DFT results

| Compound | Space group | experiment | Theory | Remark | Formation energy from the elements [eV atom⁻¹] |
|---|---|---|---|---|---|
| ordered Sr2Sn0.5Ge0.5O4 | C2/m | - | SevenNet-0 (machine-learned potential) | - | -2.4 |
| Mg4SnS3Se2 | Imm2 | - | DFT-LDA | doubtful: it includes the strain energy of another functional's geometry | -1.1 |
| Ag2LiSbTe4 | I-42m | - | r2SCAN+SOC | - | -0.2 |
| magnesium metasilicate (MgSiO3) | C2/m | MgSiO3 (enstatite (orthorhombic), Pbca): formation enthalpy -1546.8 kJ/mol (298.15 K) | DFT (PBEsol) | - | -2.8 |
| MnRu3Ga2 | P-3m1 | - | OFR2 | - | -0.3 |
| BaAl2Te4 | P4/nbm | - | N12 | - | -0.8 |
| sodium tetrathiotantalate (Na3TaS4) | I-42m | - | vdW-DF-cx | - | -1.3 |
| Ti5WSb2 | P-4m2 | - | DFT-LDA | - | -0.4 |
| AlB3SbAs3 | Pm | - | PET-OMat-S (machine-learned potential) | - | 0.1 |
| MoGeSi | Cmmm | - | HSE06 hybrid DFT | - | -0.3 |
| ordered Ga0.75Al0.25N | R3m | - | MACE-MPA-0 (machine-learned potential) | - | -0.8 |
| ordered Sr0.5Ca0.5PdGa | P-3m1 | - | r2SCAN meta-GGA | - | -0.7 |
| LaCoAl5 | P4/mmm | - | DFT (PBEsol) | - | -0.4 |
| CdPb5Se6 | C2/m | - | PET-OMAD-S (machine-learned potential) | - | -0.5 |
| HfCuZn | P-6m2 | - | DFT (PBEsol) | - | -0.2 |
| AlN | Fm-3m | AlN (hexagonal, P63mc): formation enthalpy -318 kJ/mol (298 K) | PET-OMat-S+D3(BJ) (machine-learned potential) | - | -1.5 |
| Hf2GaC | P63/mmc | - | HSE06 hybrid DFT | doubtful: it includes the strain energy of another functional's geometry | -0.9 |
| Hf2Zr2CN3 | P4mm | - | optB88-vdW | - | -1.9 |
| PdSe2Br2Cl4 | P-1 | - | r2SCAN+rVV10 | doubtful: it includes the strain energy of another functional's geometry | -0.5 |
| MgZrRhIn | F-43m | - | DFT (PBEsol) | - | -0.4 |
| Ag2CdSnTe4 | I-42m | - | HSE06 hybrid DFT | - | -0.3 |
| NbW5 | P-3m1 | - | SevenNet-l3i5 (machine-learned potential) | - | -0.1 |
| PdAlSn | F-43m | - | PET-OMAD-S (machine-learned potential) | - | -0.5 |
| Zr3Pd4As4 | I-42m | - | SCAN | doubtful: it includes the strain energy of another functional's geometry | -0.9 |
| ordered Cd0.4Zn0.6S0.8Se0.2 | I-4m2 | - | DFT (PBEsol) | - | -0.7 |
| Cs2SrMnI2Br4 | I4/mmm | - | HSE06 hybrid DFT | - | -1.8 |
| Ti2Al | I4/mcm | - | HSE06 hybrid DFT | - | -0.2 |
| SmAg2In | I4/mmm | - | DFT (PBEsol) | - | -0.3 |
| Ba2AuSi | R3m | - | PET-OMAD-S (machine-learned potential) | - | -0.5 |
| ordered Cs1.5Rb0.5AuP | Pm | - | DFT (PBEsol) | - | -0.5 |
| CaLaIrZn | Amm2 | - | HSE06 hybrid DFT | - | -0.5 |
| AgBi3Se6 | P-1 | - | r2SCAN meta-GGA | - | -0.2 |